Computed values

## α-cristobalite SiO2(101) with 4.9 F per nm², Sn atom (bonded to 4 N) of intact adsorbed Sn(NMe2)4, coverage 0.61 per nm²
PBEsol ΔSCF on r2SCAN+rVV10 geometries results
remark: not checked against measurements
core-level Sn 3d5/2 binding-energy shift (relative to Sn bonded to 4 N in gaseous Sn(NMe2)4): 1.14 eV